First-principles data

According to PET-OMat-S (machine-learned potential), orthorhombic scandium gallium nitride Sc3GaN4 (space group Cmmm, No. 65) has a formation enthalpy of -1.45 eV/atom. According to MACE-MPA-0 (machine-learned potential), monoclinic In2GeHfO7 (space group Cm, No. 8) has a formation enthalpy of -2.24 eV/atom. According to PBE, orthorhombic osmium iron boride Os9Fe3B5 (space group Amm2, No. 38) has a formation enthalpy of 0.02 eV/atom. At the LAK level, Ba3Sr3Sn2S2 (space group P-4m2) (remark: doubtful: it includes the strain energy of another functional's geometry) shows a formation enthalpy of -1.15 eV/atom. At the PBEsol level, tetragonal Ni-Cu compound NiCu (space group P4/nmm, No. 129) shows a formation enthalpy of 0.01 eV/atom. At the PBEsol level, hexagonal tantalum tungsten nitride Ta4WN5 (space group P-6m2, No. 187) shows a formation enthalpy of -1.14 eV/atom. At the PBE level, hexagonal sodium manganese phosphide Na6MnP4 (space group P63mc, No. 186) shows a formation enthalpy of -0.32 eV/atom. According to r2SCAN, LuO2 (space group P4/nmm) has a formation enthalpy of -2.93 eV/atom. According to LDA, rhombohedral yttrium scandium gallium nitride Y2Sc2GaN5 (space group R3m, No. 160) (remark: doubtful: it includes the strain energy of another functional's geometry) has a formation enthalpy of -1.96 eV/atom. At the PBEsol level, trigonal zirconium tantalum aluminum carbide ZrTaAlC (space group P-3m1, No. 164) shows a formation enthalpy of -0.62 eV/atom. According to SCAN, TaNbN2 (space group P3m1) (remark: doubtful: it includes the strain energy of another functional's geometry) has a formation enthalpy of -0.90 eV/atom. At the PW91 level, orthorhombic zirconium silicate (space group Cmmm, No. 65) shows a formation enthalpy of -2.92 eV/atom. In experiments on ZrSiO4 (phase not stated), the formation enthalpy is -3.5125 eV/atom (298 K). According to r2SCAN, cubic Ru-Co-Cu-Al compound RuCoCuAl (space group F-43m, No. 216) (remark: doubtful: it includes the strain energy of another functional's geometry) has a formation enthalpy of -0.07 eV/atom. According to LAK, KAu4In6 (space group P-6m2) has a formation enthalpy of -0.33 eV/atom. According to PBEsol, Mg5CdO6 (space group Cmmm) has a formation enthalpy of -2.46 eV/atom. According to PW91, trigonal Sn2Se3Te (space group P3m1, No. 156) (remark: doubtful: it includes the strain energy of another functional's geometry) has a formation enthalpy of -0.13 eV/atom. At the r2SCAN level, monoclinic Ni3GeSi2 (space group Pm, No. 6) shows a formation enthalpy of -0.31 eV/atom. According to PBE, trigonal Ge7Si (space group P3m1, No. 156) (remark: doubtful: it includes the strain energy of another functional's geometry) has a formation enthalpy of 0.03 eV/atom. According to MACE-MPA-0 (machine-learned potential), W3TiS7Se (space group P3m1) (remark: doubtful: it includes the strain energy of another functional's geometry) has a formation enthalpy of -0.83 eV/atom. At the PBE+D3(BJ) level, rhombohedral Na2CdSe2O6 (space group R-3m, No. 166) (remark: doubtful: it includes the strain energy of another functional's geometry) shows a formation enthalpy of -1.20 eV/atom. At the r²SCAN+rVV10 level, trigonal zirconium tin selenide ZrSnSe4 (space group P-3m1, No. 164) shows a formation enthalpy of -1.01 eV/atom. According to PBE, orthorhombic thulium iron antimonide Tm4Fe3Sb8 (space group I222, No. 23) has a formation enthalpy of -0.52 eV/atom. According to SevenNet-0 (machine-learned potential), Sr2HfTiO6 (space group Amm2) (started as Cm) has a formation enthalpy of -3.28 eV/atom. According to r2SCAN, HfSiC2 (space group Pm) (remark: doubtful) has a formation enthalpy of -0.29 eV/atom.